crystal	symmetry	case	functional	result
Al4Cu3LiO8	C2, #5	-	rigid-ion Morse (force field)	softest optical mode frequency at q = 0 (negative if unstable) 67.06 cm-1
MnHfIn2Si2	P-3m1, #164	-	PW91	magnetic moment per atom 0.50 Bohr magnetons per atom
Pt3IrSi4	Pm, #6	ε_biax = -1.2% in the (010) plane	DFT (r2SCAN)	volume 14.7 Å^3/atom
MoTe2	-	two-dimensional (2D) nanosheet, +3.6% in-plane biaxial strain	DFT (PBE)	valence band maximum below the vacuum level 5.07 eV